DFT results

Task: estimate the HSE06 result for intermetallic V₂Pd₃Pt₃ (space group Fmmm).
Answer: magnetic moment 0.4 μB per atom

Q: What does LDA give for V2Ti2O7 (space group C2/m)?
A: The magnetic moment is 0.4 μB per atom.